Simulation summary

crystal, symmetry, case, theory, remark, result
atomic hydrogen incorporated interstitially just below the Al-terminated (110) facet of Al₃Ti, -, "1.4 × 10¹⁴ H atoms/cm², most stable position down to a depth of 2.15 Å", BEEF-vdW on rescaled rev-vdW-DF2 geometries, the same calculation in rev-vdW-DF2 missed its lab check on pure metals, "E_abs = E(host + H) − E(host) − ½ E(H₂, gas) 0.31 eV; E − E(H on surface) 0.32 eV"
MoHCp(CO)3 adsorbed on Mo(110), -, -, r2SCAN+rVV10//rev-vdW-DF2, "the same calculation in rev-vdW-DF2 missed its lab check on binding energies; some starts fell apart, so it may be short-lived", "harmonic ΔG_ads at 200 °C, 10 Pa -4.42 eV; harmonic ΔG_ads at 300 °C, 10 Pa -4.08 eV; harmonic ΔG_ads at 400 °C, 10 Pa -3.74 eV"
3C-silicon carbide, -, "native silicon interstitial, 3C polytype, charge +1, spin 1/2, about Cs symmetry, nucleus: Si with 3 C at 1.75 to 1.95 Å and 4 Si at 2.14 to 2.48 Å, part of the defect and with the most spin", DD-PBE0 on HSE06 geometries, this charge is never the stable one; the state is in doubt, integrated spin magnetization in the atom's Voronoi volume 0.317 electrons
Ru at the fcc Cu Σ13 (431)[1̄11] symmetric tilt boundary, -, Γ = 1/0.98 atoms/nm², RPBE, the same calculation in r2SCAN missed its lab check, "ΔE_seg for the most stable segregation site, bulk Cu substitutional reference (negative = attractive) 0.01 eV"
isolated neutral Zr–Pt atom pair, -, "lowest potential curve found, separated-atom asymptote set to zero", scalar-relativistic r2SCAN, not checked against measurements, interaction energy at a separation of 0.35 Å 10491.9 eV; interaction energy at a separation of 0.4 Å 7216.1 eV; interaction energy at a separation of 0.45 Å 5049.9 eV; interaction energy at a separation of 0.5 Å 3575.5 eV; interaction energy at a separation of 0.6 Å 1923.6 eV; interaction energy at a separation of 0.7 Å 1112.9 eV
gas-phase reaction cyclo[CHCHCHCHCHCHCHCH] → cyclo[CCHCHCCHCHCHCH] + H2, -, -, RPBE//PBE0-D3(BJ), not checked against measurements, "heat of reaction, ΔH, at 298 K 240.9 kJ mol⁻¹"
Si, Fd-3m, "cleavage through a sheet of In on Si sites in the (100) plane, 1.69 In per nm² or 1 per 4 primitive cells of the plane, neutral cell, cut between atomic planes 1.36 Å apart", r²SCAN, -, unrelaxed cleavage energy at full separation 4.261 J/m2
gaseous PCl2(OSiMe3), -, name: dichloro(trimethylsiloxy)phosphine, ωB97M-V//ωB97X-D3(BJ), -, positive-ion energy change on relaxing from the neutral's geometry -0.92 eV
(2×2)-O_hcp/Ru(0001) at θ_O = 0.25, -, "Zr atom (bonded to 4 N, and to O and Ru of the surface) of intact adsorbed Zr(NMe2)4, adsorbate coverage of 0.99 per nm²", RPBE ΔSCF on r2SCAN+rVV10 geometries, "its lab check passed, but had no case like this; its calibration, in a metal, may not carry over; less sure for a transition metal in a compound", Zr 3d5/2 core-level binding energy relative to EF (calibrated against one experimental peak) 180.09 eV
BOC(CF₃)(CHC(CF₃)(O))/Ir(211), -, -, rev-vdW-DF2, -, "q_Bader(ads) -0.45 e; ΔWF on adsorption, 1.82 nm² per adsorbate 0.31 eV; highest harmonic vibrational frequency of the adsorbate 3058 1/cm"
GaN (gallium nitride), -, "substitutional copper on the gallium site, μ_tot(q = +1) = 3 μB, μ_tot(q = 0) = 2 μB", DD-r2SCAN, such values missed their lab check, "vertical emission energy for radiative capture of an electron by the defect in charge state +1 2.80 eV; vertical excitation energy from the defect level to the CBM, initial charge state 0 3.52 eV; vertical emission energy for radiative hole capture at charge state 0 0.17 eV; vertical valence-band-to-defect transition energy, initial charge +1 0.89 eV"
"InGaZnO₄ (amorphous, low density, 5.24 g/cm³)", -, "O atom (bonded to 2 In and 1 Ga; 2.81 Å from the defect) at interstitial H (charge -1; as H on metal; nearest metals In at 1.8 Å, Zn at 2.7 Å, Zn at 2.7 Å, Ga at 2.9 Å and Ga at 3.3 Å)", r²SCAN, "not checked against measurements; a learned potential made the glass; usually not the lowest form at this charge; without the cell's charged background, about 0.2 eV higher per unit of positive charge; with the core hole its sign may differ", O 1s XPS binding energy shift (initial-state approximation) referenced to the mean of all O sites in the defect-free film -0.07 eV; initial-state chemical shift of the O 1s XPS binding energy from the same atom's defect-free value -0.60 eV
tetragonal BaTiO3, P4mm, "W on Ba's site, with the pure elements as reservoirs", rev-vdW-DF2 with HSE06 band edges, the perfect host is probably unstable at 0 K; not checked against measurements, formation energy with the Fermi level at midgap 2.89 eV; most stable charge state with the Fermi level at midgap 4 e
amorphous HfO2 with 6.7 OH per nm², -, "reaction C5H7O2* + H2 → Hacac + H* at a full inhibitor layer of acetylacetone (enol) (bound by Hacac + OH* → C5H7O2* + H2O; 3.3 per nm²), 1.19 nm² cell", ωB97M-V//r2SCAN+rVV10, r2SCAN+rVV10 missed its lab check on layers' densities and losses; one patch of a glass that a learned potential made, reaction energy between isolated reactants and isolated products 2.68 eV
zinc blende Ge₀.₅Si₀.₅, F4̄3m, "substitutional niobium on the silicon site, ordered structure, charge state -1, 2 unpaired electrons, free-carrier scattering neglected, defect concentration 1 × 10²⁰ cm⁻³", PBEsol (partly with r2SCAN force constants) + T-matrix and Boltzmann transport, "the same calculation in r2SCAN missed its lab check on dopants that give free carriers; leaves out scattering by the defect's spin or reorientation; from a small supercell, whose images affect the defect strongly; the real, disordered material conducts heat much less well", lattice thermal conductivity κL at 200 K 51.2 W m⁻¹ K⁻¹; lattice thermal conductivity κL at 400 K 29.6 W m⁻¹ K⁻¹; lattice thermal conductivity κL at 600 K 21.8 W m⁻¹ K⁻¹
gaseous Ni(PF3), -, name: (trifluorophosphine)nickel, ωB97M-V without VV10//ωB97X-D3(BJ), not checked against measurements, mean static electronic polarisability 8.01 Å³
Al(NMe2)3 adsorbed on α-quartz SiO2(0001) with 9.7 geminal silanols per nm², -, "undissociated, 0.70 molecules/nm²", ωB97M-V//r2SCAN+rVV10, "the same calculation in r2SCAN+rVV10 missed its lab check; counts from the monomer, though the vapour can be largely dimers; at best metastable, as a reacted form is lower in r2SCAN+rVV10", binding energy to the surface (negative if bound) -0.40 eV
a-InGaZnO (In:Ga:Zn = 2:1:2), -, "O atom (bonded to 1 In and 2 Zn; to 2 In and 1 Zn without the defect; 3.91 Å from the defect) at an O vacancy holding one H (charge -1; as H on metal; the missing O was bonded to 1 In, 1 Ga and 1 Zn; nearest metals Ga at 1.8 Å, Zn at 2.0 Å, In at 2.5 Å, Zn at 3.0 Å and Zn at 3.3 Å)", HSE06 on r2SCAN geometries, "such values missed their lab check; a learned potential made the glass; it may ionize in a larger cell; metals trap two of the electrons, and in HSE06 such forms are almost never as stable as charge +1; includes a lasting rearrangement of the glass", C_Q (e²qQ/h) of ¹⁷O 3.92 MHz
amorphous In2O3, -, "In atom (bonded to 5 O at 2.06 to 2.22 Å), defect-free, quenched sample 2", HSE06 on r2SCAN geometries, "such values missed their lab check, which had only other elements; a learned potential made the glass", QCC C_Q for In-115 242 MHz
an extra C atom in amorphous TaN, -, "in one cell, at the most stable site, with nearby atoms Ta 2.15, Ta 2.17, Ta 2.18, Ta 2.20, Ta 2.22, Ta 2.35 Å away", r²SCAN, a learned potential made the glass, "frequency of the lowest of three localized C vibrations with the host held fixed 576 1/cm; intermediate of the three vibrational eigenfrequencies of the C atom in a static host 650 1/cm; vibrational frequency ν_max of C (highest of 3 modes, fixed host) 719 1/cm"
corundum (alumina), -, "nickel in an interstitial position, defect conc. 1E20/cm3, q = +2, 2 unpaired e⁻, excl. free-carrier scattering", r2SCAN + T-matrix and Boltzmann transport, this method missed its lab check on dopants that give free carriers; the defect's scattering is probably a little low; leaves out scattering by the defect's spin or reorientation, κ_lat perpendicular to c at 300 K 30.1 W m⁻¹ K⁻¹; lattice thermal conductivity along the c axis at 300 K 31.4 W m⁻¹ K⁻¹
InN (indium nitride), -, "substitutional titanium on the indium site, chemical potentials referenced to the elemental phases", HSE, an unsure finite-size correction; a hybrid suits this metal reservoir poorly; not checked against measurements, formation energy with the Fermi level at midgap -4.70 eV; most stable charge state with the Fermi level at midgap 1 e; formation energy in the +1 charge state with the Fermi level at the valence band maximum -5.04 eV
clean W(110), -, "reaction Hf(NEtMe)4 → Hf(NEtMe)3* + NEtMe* (Hf(NEtMe)4 = tetrakis(ethylmethylamido)hafnium) at a full inhibitor layer of butanethiol (bound by BuSH → C4H9* + S* + ½ H2; 2.7 per nm²), simulation cell cross-section 1.48 nm²", r2SCAN+rVV10, "the inhibitors move aside, over an unknown barrier", transition-state Hf–N distance (reacting atoms) 2.84 Å; transition-state N–W distance (reacting atoms) 2.22 Å
gaseous GaMePh⁻, -, "singlet, anion of: methyl(phenyl)gallium", ωB97X-D3(BJ), -, shortest centre–ligand Ga–C bond distance 2.087 Å; maximum Ga–C distance (central atom to ligand) 2.114 Å; C–Ga–C valence angle 97 deg